Crystal, Space group, Method, Thin-film extinction coefficient (k) at λ = 248 nm, Index of refraction of the film at 248 nm
AgCdAlTe3, C2221, "r²SCAN with the gap of HSE06, with independent particles", 2.03, 2.83
BaRuIrB2, I-4m2, "r²SCAN, with independent particles", 1.52, 2.38